Computed values

r²SCAN predicts that orthorhombic CsLaHgTe$_{3}$ in Cmcm has a −ΔE$_{rxn}$ for O$_{2}$ uptake of 6.72 eV per molecule and a relative mass taken up as O$_{2}$ in the first step of 1.9 %.
r²SCAN gives tetragonal MnAs in P4/nmm a density of 4.95 g/cm^3, a cohesive energy of 3.23 eV per atom and a density of states at the Fermi level of 0.193 per eV per atom. Experiment gives MnAs (P63/mmc) a density of 6.18 g/cm³.
r2SCAN+rVV10 predicts that GeNBr in C2 has a volume of 22.1 Å^3/atom.
HSE predicts that orthorhombic CuI in Pmm2 has a calculated E$_{gap}$ of 1.81 eV. Experimentally, CuI (zincblende, F-43m) has a band gap of 3.12 eV (direct, T up to about 10 K).